{"compound": "Pb3Zn2S5", "space_group": "R3m", "method": "HISS+SOC", "calculated band gap [eV]": 1.43}
{"compound": "CuO", "space_group": "P42/mmc", "system": "uniaxial strain ∥ [001]: -1.2%", "method": "hybrid DFT (HSE06)", "calculated band gap [eV]": 0.00}
{"compound": "YNbO4", "space_group": "I41/amd", "method": "r2SCANh", "calculated band gap [eV]": 5.47, "experimental value": "YNbO4 (C2/c): optical gap = 4.3 eV (luminescence excitation spectrum)"}
{"compound": "ScMoSnN", "space_group": "P-3m1", "method": "r2SCAN-L", "calculated band gap [eV]": 0.00}
{"compound": "AlB4P4Sb", "space_group": "I-4", "method": "DD-r2SCANH", "calculated band gap [eV]": 1.73}
{"compound": "LaNi2Ga2", "space_group": "I4/mmm", "system": "lattice fixed to that of LaAg2Ga2", "method": "PBEsol+DMFT", "calculated band gap [eV]": 0.00}
{"compound": "MgCu2GeSe4", "space_group": "I-42m", "system": "uniaxial strain ∥ [001]: +3%", "method": "evGW0@r2SCAN", "calculated band gap [eV]": 0.83}
{"compound": "CsIF6", "space_group": "R-3", "method": "HLE16", "calculated band gap [eV]": 4.48}